First-principles data

Within G0W0@r2SCAN (with r2SCAN's spin-orbit coupling added), RbAu3Se2 (P-3m1) is found to have a calculated lowest direct G₀W₀ quasiparticle gap including SOC of 2.55 eV and a lowest direct bandgap relative to the fundamental bandgap (one-shot GW with spin-orbit interaction) of 0.54 eV.